Calculated properties

LDA gives LaRhNiSi₂(100) surface (I4̄m2, tetragonal) (8.1 Å film) (remark: doubtful: it includes the strain energy of another functional's geometry) a surface energy of 1.57 J/m2.

r²SCAN predicts that a neutral hafnium vacancy defect (Vac_Hf) (site 3 of 3) in Hf₃ZrC₂N₂ (P4mm, tetragonal) (32-atom cell) has a mean outward shift of the defect site's first shell of neighbours of 0.124 Å and a largest shift of a host atom of 0.131 Å.

HISS predicts that Sr₄GeTeI₂ (P2/m, monoclinic) has a theoretical widest gap near the Fermi level of 0.745 eV and a theoretical gap between filled and empty levels of 0.745 eV.

GGA-PBEsol gives TiMnRuSn (F4̄3m, cubic) a bulk modulus of 206 GPa.